compound & space group & case & method & result & experiment \\
\hline
InTeS & P21/c & - & a fit to the RPA's screening (on r2SCAN's bands) & inverse range of the dielectric screening 1.20 Å⁻¹ & - \\
hexagonal Al6NdNi4 & P-6m2, No. 187 & - & r2SCAN & B_0 130 GPa & - \\
orthorhombic Al5As3S3 & Pmm2, No. 25 & - & r2SCAN & modulus of rigidity 30 GPa; tensile modulus 75 GPa & - \\
Cs2TiS3 & Cmcm & - & r2SCAN & total magnetic moment per atom 0.00 μB per atom & - \\
tetragonal Al2Ca3O6 & I4/mmm, No. 139 & - & r2SCAN & theoretical E_gap 3.21 eV & - \\
tetragonal Al2PSb & P-4m2, No. 115 & - & diffusion Monte Carlo on cohesion (with LDA's fixed nodes, against r2SCAN) & DMC correction to E_coh -0.04 eV/atom & - \\
Ti2ZnGa & P4/mmm & - & r2SCAN & E_f -0.42 eV/atom & - \\
orthorhombic Pt7Sc4Si2 & Pbam, No. 55 & (110) face & r2SCAN & surface energy 1.94 J/m2 & - \\
monoclinic CoH6C4O6 & P21/c, No. 14 & - & r2SCAN+rVV10 & E_f -0.83 eV/atom & - \\
orthorhombic As4Ni4Y3 & Immm, No. 71 & - & r2SCAN & E_f -1.03 eV/atom & - \\
Mg2Co5B4 & Pbam & - & r2SCAN & B_0 209 GPa & - \\
tetragonal BaNb4O6 & P4/mmm, No. 123 & - & r2SCAN & B_0 203 GPa & - \\
FeCo3Ni3 & P63/m & - & r2SCAN & E_f -0.05 eV/atom & - \\
orthorhombic BaF4Mg & Cmcm, No. 63 & - & r2SCAN+rVV10 & density 4.73 g/cc; energy above the lowest-energy combination of other phases 13 meV per atom; cohesive energy 5.32 eV/atom & BaF4Mg (orthorhombic, Cmc21): density 4.539 g/cm³ (293 K, X-ray density) \\
tetragonal LiPrSb & P4/nmm, No. 129 & - & r2SCAN & volume per atom 25.4 Å³/atom & - \\
Al2MnO4 spinel & Fd-3m, No. 227 & - & SCAN & site magnetic moment (max.) 3.94 μB; volume magnetization μ_0M 0.00 T; E(lowest non-FM order) − E(FM) -45 meV per magnetic atom & ordered moment 3.91 μB (cubic, for Mn, 4.2 K) \\